First-principles data

Rh7Sb in Fm-3m; r²SCAN; average volume of rhodium atoms by Bader partitioning 14.4 Å³; average volume of antimony atoms by Bader partitioning 14.6 Å³
Ti4CN in #14; r²SCAN; average volume of titanium atoms by Bader partitioning 12.3 Å³; average volume of carbon atoms by Bader partitioning 14.9 Å³; average volume of nitrogen atoms by Bader partitioning 12.1 Å³
Ca5Sb2As in #62; r2SCAN+rVV10; average volume of calcium atoms by Bader partitioning 16.0 Å³; average volume of antimony atoms by Bader partitioning 51.9 Å³; average volume of arsenic atoms by Bader partitioning 43.9 Å³
calcium zinc arsenide Ca2Zn2As3 in #12; r²SCAN; average volume of calcium atoms by Bader partitioning 14.0 Å³; average volume of zinc atoms by Bader partitioning 15.3 Å³; average volume of arsenic atoms by Bader partitioning 31.1 Å³
Sc2Al3Si2 in C2/m; r²SCAN; average volume of scandium atoms by Bader partitioning 11.5 Å³; average volume of aluminum atoms by Bader partitioning 14.9 Å³; average volume of silicon atoms by Bader partitioning 25.4 Å³
intermetallic CrMnFe in #164; r²SCAN; average volume of chromium atoms by Bader partitioning 12.4 Å³; average volume of manganese atoms by Bader partitioning 12.5 Å³; average volume of iron atoms by Bader partitioning 12.9 Å³
zinc rhodium fluoride ZnRhF6 in #148; r²SCAN; average volume of zinc atoms by Bader partitioning 8.4 Å³; average volume of rhodium atoms by Bader partitioning 10.4 Å³; average volume of fluorine atoms by Bader partitioning 13.2 Å³
hafnium iron germanide Hf4Fe7Ge6 in #229; r²SCAN; average volume of hafnium atoms by Bader partitioning 13.5 Å³; average volume of iron atoms by Bader partitioning 12.9 Å³; average volume of germanium atoms by Bader partitioning 17.5 Å³